Calculations on the reaction PHC(CH3)3* → PH2* + CH2C(CH3)2(g) (β-hydride elimination; the group's β H atom goes to the P atom that bore the alkyl) at the two atoms of one dimer (Si-PHC(CH3)3 and Si-H) on otherwise H-passivated Si(001)-2×1 surface (A = 2.36 nm² per surface cell) with r2SCAN+rVV10 (remark: a structure isn't fully relaxed) yield a ΔZPE‡ of -0.18 eV.
With detailed balance with unit sticking on optB88-vdW//rev-vdW-DF2, we obtain for Al(CH3)2Cp adsorbed on Al-terminated Ni2Al3(10-11) (remark: the same calculation in rev-vdW-DF2 missed its lab check on binding energies; an adsorbate's ring lies on the surface, and has nearly left its metal) a desorption rate constant at 200 °C, log10(k/s⁻¹) of -0.6, a desorption rate constant at 300 °C, log10(k/s⁻¹) of 3.0 and a desorption rate constant at 400 °C, log10(k/s⁻¹) of 5.6.